rhombohedral Sb2Te3 (space group R-3m), interstitial O
functional: HSE06
nearest-neighbour distance dNN of O (neighbour: Te), charge 0: 1.94 Å
nearest-neighbour distance dNN of O (neighbour: Sb), charge -2: 2.13 Å